Simulation summary

FePdP (space group Pnma) was studied in r²SCAN, where its magnetic moment equals 0.00 μ_B/atom.